Computed values

Formula & System & Method & Remark & Core-level Rh 3d5/2 binding energy (from the Fermi level, calibrated to one measured line) [eV] & Core-level Rh 3d5/2 binding-energy shift (relative to the substrate's own line) [eV] \\
\hline
bare Rh(111) surface & surface Rh atom (bonded to 9 Rh, and to N of the adsorbate; 0.1 Å above the adsorbate-free surface's top heavy atom; one of 3 alike) beside intact adsorbed benzotriazole, adsorbate coverage of 1.01 per nm² & PBEsol ΔSCF on r2SCAN+rVV10 geometries & its lab check passed, but had no case like this & 306.94 & -0.28 \\